Task: estimate the r²SCAN+rVV10 result for RbK3Ag2Bi2 (space group Pm).
Answer: nearest neighbours (Ag–Bi) 2.77 Å, nearest neighbours (K–Bi) 3.60 Å, nearest neighbours (K–K) 3.68 Å and nearest neighbours (Rb–Bi) 3.69 Å

Task: estimate the DFT (r2SCAN) result for KClF6 (space group R-3).
Answer: electron density of states mass 22 m_e, effective density of conduction states at 300 K 2.7e+21 per cm³, distance to the next conduction band 0.00 eV, hole mass 6.5 m_e, hole density of states mass 9.0 m_e and effective density of valence states at 300 K 6.8e+20 per cm³

Q: What does DFT (r2SCAN) give for VRh5Zn4 (space group P4/mmm)?
A: The permittivity at 633 nm (ε1) is -1.6 and the permittivity at 633 nm (ε2) is 21.

Q: What does DFT (r2SCAN) give for V3W3Cr (space group P-1)?
A: The calculated band gap is 0.0 eV.

Task: estimate the DFT (r2SCAN) result for Ni5Cu (space group Cmmm).
Answer: interband ε2 (0.5 eV) 95, interband ε2 (0.75 eV) 50, interband ε2 (1 eV) 39, interband ε2 (1.25 eV) 32, interband ε2 (1.5 eV) 25 and interband ε2 (2 eV) 19

Q: What does DFT (r2SCAN) give for Y2Sn3 (space group P4/m)?
A: The energy of formation is -0.7 eV per atom.

Task: estimate the DFT (r2SCAN) result for RbCdBe2F8 (space group C2/m).
Answer: volume 13 Å³ per atom

Task: estimate the DFT (r2SCAN) result for In2Ga3 (space group R-3m).
Answer: nearest neighbours (Ga–Ga) 2.78 Å, nearest neighbours (In–In) 3.06 Å and nearest neighbours (In–Ga) 3.08 Å

Task: estimate the DFT (r2SCAN) result for Ba3Ag2Al7 (space group R-3m).
Answer: states at the Fermi level per eV per atom of its element (Ba 5d) 0.50, states at the Fermi level per eV per atom of its element (Ag 4d) 0.052 and states at the Fermi level per eV per atom of its element (Al 3p) 0.39

Task: estimate the DFT (r2SCAN) result for Y5ZrP6 (space group C2/m).
Answer: permittivity at 633 nm (ε1) 10 and permittivity at 633 nm (ε2) 10

Q: What does DFT (r2SCAN) give for Mg7In12Sn (space group R-3)?
A: The mean Bader basin volume (Mg) is 8.3 Å³, the mean Bader basin volume (In) is 32.5 Å³ and the mean Bader basin volume (Sn) is 39.5 Å³.

Task: estimate the r²SCAN+rVV10 result for LaZrTe3 (space group C2/m).
Answer: sizes of spin moments (with spin-orbit coupling, Zr) 0.48 μB

Q: What does DFT (r2SCAN) give for La2PdIn2 (space group C2/m)?
A: The volume is 29 Å³ per atom.

Task: estimate the DFT (r2SCAN) result for Rb3Pu(PO4)2 (space group C2/m).
Answer: energy above hull 0.0 meV/atom, cohesive energy 5.19 eV/atom, density 4.86 g/cm³ and formation energy with spin-orbit coupling -2.687 eV/atom

Q: What does r²SCAN+rVV10 give for MgIn4GeSe8 (space group R3m)?
A: The volume is 26 Å³ per atom.

Q: What does DFT (r2SCAN) give for ScTi3Pd12 (space group P4/mmm)?
A: The interband ε2 (3 eV) is 32 and the interband ε2 (5 eV) is 6.6.